DFT results

Calculations on rhombohedral Ca1 La2 Rh1 S6 (space group R-3, #148) with SevenNet-0 (machine-learned potential) yield a heat of formation of -1.5 eV atom⁻¹.

With DFT-PBEsol, we obtain for Cd substituting for In (site 2 of 2) in IrIn8O8 (space group I4/mmm) (1 in 16) a DOS near EF (about ±0.4 eV) of 0.309 states/eV per atom, a net μ_spin per cell of 0.000 Bohr magnetons and a maximum spin magnetic moment on a single atom of 0.000 Bohr magnetons.

With HSE03, we obtain for tetragonal Au2 Ir1 Mg3(110) surface (space group P4/mmm, #123) (4.4 Å slab) a work function φ of 3.6 eV.

With MACE-MPA-0 (machine-learned potential), we obtain for cubic C2 Ge1 N4 (space group Pn-3m, #224) a heat of formation of 0.2 eV atom⁻¹.

With DFT (r2SCAN), we obtain for a neutral Nb monovacancy (V(Nb)) (next to 4 Mo and 4 Nb) in tetragonal Mo1 Nb3 (space group P4/mmm, #123) (calculated in a cell of 32 atoms) an average outward breathing displacement of the defect's nearest neighbours of -0.091 Å and a largest displacement of a host atom of 0.153 Å.

With MS-PBEl, we obtain for Si at the O position (Si(O)) in 2H-BaNiO3 (space group P63/mmc, #194) (1 of 18 replaced) (remark: doubtful: it includes the strain energy of another functional's geometry) a substitutional energy of 1.2 eV.

With DFT (LDA), we obtain for orthorhombic Fe1 Ga1 Mn1 Ni5 (space group Amm2, #38) a DOS near EF (about ±0.4 eV) of 1.155 states/eV per atom, a spin polarization around the Fermi energy of -10.65 % and a maximum spin magnetic moment on a single atom of 2.741 Bohr magnetons.

Calculations on S at the O position (S(O)) (site 1 of 4) in trigonal K3 O14 V5 (space group P31m, #157) (1 of 28 replaced) with r²SCAN0 yield a calculated largest spacing between adjacent energy levels near the Fermi level of 3.728 eV and a calculated HOMO-LUMO energy gap ΔEHL of 3.728 eV.